Computed values

Task: estimate the optPBE-vdW result for a (1 0 1)-oriented surface of MoPt5Cu4 [P4/mmm] (10.9 Å film).
Answer: work function Φ 5.20 eV